{"compound": "amorphous Hf0.55Ta0.27Si0.18O2.135", "method": "r2SCAN+rVV10", "remark": "a learned potential made the glass; this method failed its lab check; its conductivities tend to be low", "Allen–Feldman thermal conductivity κ_AF at T = 100 K [W/m·K]": 0.344, "Allen–Feldman thermal conductivity κ_AF at T = 150 K [W/m·K]": 0.464, "Allen–Feldman thermal conductivity κ_AF at T = 200 K [W/m·K]": 0.554, "Allen–Feldman thermal conductivity κ_AF at T = 250 K [W/m·K]": 0.622, "Allen–Feldman thermal conductivity κ_AF at T = 400 K [W/m·K]": 0.740, "Allen–Feldman thermal conductivity κ_AF at T = 500 K [W/m·K]": 0.780}
{"compound": "amorphous Al0.78P0.22O1.72", "method": "r2SCAN+rVV10", "remark": "a learned potential made the glass; this method failed its lab check; its conductivities tend to be low", "Allen–Feldman thermal conductivity κ_AF at T = 100 K [W/m·K]": 0.472, "Allen–Feldman thermal conductivity κ_AF at T = 150 K [W/m·K]": 0.709, "Allen–Feldman thermal conductivity κ_AF at T = 200 K [W/m·K]": 0.888, "Allen–Feldman thermal conductivity κ_AF at T = 250 K [W/m·K]": 1.02, "Allen–Feldman thermal conductivity κ_AF at T = 400 K [W/m·K]": 1.24, "Allen–Feldman thermal conductivity κ_AF at T = 500 K [W/m·K]": 1.32}
{"compound": "amorphous Hf0.6Al0.19Zr0.16Ti0.05O1.905", "method": "r2SCAN+rVV10", "remark": "a learned potential made the glass; this method failed its lab check; its conductivities tend to be low", "Allen–Feldman thermal conductivity κ_AF at T = 600 K [W/m·K]": 1.03}
{"compound": "amorphous As0.15S0.85", "method": "r2SCAN+rVV10", "remark": "a learned potential made the glass; this method failed its lab check; its conductivities tend to be low", "Allen–Feldman thermal conductivity κ_AF at T = 600 K [W/m·K]": 0.153}